DFT results

La4Bi3 (space group I-43d); r²SCAN+rVV10; density: 8.19 g/cm³; energy above competing phases: 16 meV/atom; cohesive energy: 4.64 eV/atom; states at Fermi level: 0.68 per eV per atom
MgInCl3 (space group #167); r²SCAN+rVV10; density: 3.39 g/cm³; energy above competing phases: 22 meV/atom; cohesive energy: 3.40 eV/atom
Sr3BiBr3 (space group Pm-3m); r²SCAN+rVV10; density: 4.44 g/cm³; energy above competing phases: 40 meV/atom; cohesive energy: 3.78 eV/atom
Os2B3 (space group #194); r2SCAN meta-GGA; density: 14.35 g/cm³; cohesive energy: 7.24 eV/atom; states at Fermi level: 0.16 per eV per atom; vs measured: density 14.48 g/cm³ (hexagonal, theoretical density)
SbIO2F4 (space group #5); r²SCAN+D4; density: 4.66 g/cm³; energy above competing phases: -14 meV/atom
KHBr2 (space group #127); r²SCAN+rVV10; density: 3.05 g/cm³; energy above competing phases: 13 meV/atom; cohesive energy: 2.69 eV/atom
RbHTeO3 (space group #7); r2SCAN meta-GGA; density: 3.84 g/cm³; energy above competing phases: 51 meV/atom; cohesive energy: 3.62 eV/atom
BaCuP (space group #109); r²SCAN+rVV10; density: 5.63 g/cm³; energy above competing phases: 50 meV/atom; cohesive energy: 4.15 eV/atom
Na2MgNi3O8 (space group #166); r²SCAN+U; density: 4.05 g/cm³; energy above competing phases: 24 meV/atom
NaVMoO6 (space group Cm); r2SCAN meta-GGA; density: 3.81 g/cm³; energy above competing phases: 3 meV/atom; cohesive energy: 5.47 eV/atom
Li2CaC6P (space group #160); r²SCAN+rVV10; density: 2.15 g/cm³; energy above competing phases: 39 meV/atom; cohesive energy: 5.87 eV/atom; states at Fermi level: 0.16 per eV per atom
LiBa2AlS4 (space group P21/m); r²SCAN+rVV10; density: 3.69 g/cm³; energy above competing phases: -16 meV/atom; cohesive energy: 4.77 eV/atom
Be6NbO7(BO3) (space group #3); r2SCAN meta-GGA; density: 3.29 g/cm³; energy above competing phases: 54 meV/atom; cohesive energy: 6.41 eV/atom
YThTe4I (space group #38); r²SCAN+rVV10; density: 6.58 g/cm³; energy above competing phases: 80 meV/atom; cohesive energy: 4.45 eV/atom; states at Fermi level: 0.21 per eV per atom
Rb2Mg2HF5 (space group #123); r2SCAN meta-GGA; density: 3.90 g/cm³; energy above competing phases: 10 meV/atom; cohesive energy: 4.16 eV/atom
Cs2KAsO4 (space group #44); r2SCAN meta-GGA; density: 4.00 g/cm³; energy above competing phases: 49 meV/atom; cohesive energy: 3.88 eV/atom